At the r²SCAN level, ZrTi2GeO8 (Pm) shows a ΔEf of -2.97 eV atom⁻¹.

According to GGA-PBE, the TiTaNbMo3 (0 1 0) surface (Cmm2) (4.5 Å film) has a vacuum work function of 4.20 eV.

According to GGA-PBEsol, ZrPbSi3Ge5 (Imm2) has a volume of 24.4 Å3/atom.

At the HSEsol level, the (0001) surface plane of 4H diamond (carbon) (4.1 Å film, hydrogen-capped) shows an electron affinity of 0.86 eV.

At the GGA-PBE level, the (110) surface of RuRhAgAl (F-43m) (4.4 Å film) shows a mean nearest-neighbour (NN) spacing of 2.594 angstrom, a film thickness t from the outermost nuclear positions of 3.293 angstrom and a shortest interatomic distance of 2.523 angstrom.

At the SevenNet-l3i5 (machine-learned potential) level, a neutral Ta vacancy in BaSrTa2O6 (P4/mmm) (30-atom cell, from the pure elements) shows a formation enthalpy of 0.06 eV.

According to GGA-PBEsol, the RuTi (1 1 0) surface (Pm-3m) (12.8 Å film) (remark: doubtful: it includes the strain energy of another functional's geometry) has a surface energy γ of 2.84 J m⁻².

According to r²SCAN, the (110) surface of ScVSi4 (F222) (6.2 Å film) has a density of states N(E) averaged over approximately EF ± 0.2 eV of 0.636 states/eV per atom.

At the GGA-PBE level, the germanium oxide (0 0 1) surface (P43212) (9.1 Å film) shows a mean nearest-neighbour (NN) spacing of 1.751 angstrom, a film thickness t from the outermost nuclear positions of 8.719 angstrom and a shortest interatomic distance of 1.661 angstrom.

According to GGA-PBE, the (001) surface of In (I4/mmm) (4.6 Å film) has a vacuum work function of 3.89 eV. Measurements on In (I4/mmm) find a work function of 4.1 eV (approximate).

According to RPBE, Cd3CoSe2S2 (Amm2) has a net spin moment of 0.38 μB/atom.

At the MS2 level, the (010) surface of SnGe3Te4 (Cm) (6.3 Å film) (remark: doubtful: it includes the strain energy of another functional's geometry) shows a surface energy γ of 0.43 J m⁻².